Computed values

When a free-standing (110) film of 4 cation layers cut from polar orthorhombic (Pca21) ZrO2 (polar axis c, bare) is calculated with one-shot HSE06 on r2SCAN+rVV10 orbitals and geometries (remark: this method missed its lab check; the k-mesh can miss a band edge), the ionisation energy (from the bulk band edge, mean of both faces) is 6.88 eV.
We ran one-shot HSE06 on r2SCAN+rVV10 orbitals and geometries on a slab model of the orthorhombic Pca21 Hf0.5Zr0.5O2 (011) surface (free-standing, 8 cation layers) (polar axis c, Hf and Zr in alternate planes, in-plane lattice relaxed, with areas as cut, with 1 × (OH⁻ added on the positive face and H⁺ added on the negative face) per 37 Å² cell) (remark: this method missed its lab check; sensitive to the arrangement of H; the k-mesh can miss a band edge) and found that its ionisation energy (from the bulk band edge, polarization's positive face) is 8.06 eV and its ionisation energy (from the bulk band edge, polarization's negative face) is 7.06 eV.
When a slab model of the orthorhombic Pca21 HfO2 (010) surface (free-standing, 6 cation layers) (polar axis [001], no adsorbates) is calculated with one-shot HSE06 on r2SCAN+rVV10 orbitals and geometries (remark: this method missed its lab check; the k-mesh can miss a band edge), the ionisation energy (from the bulk band edge, mean of both faces) is 8.61 eV.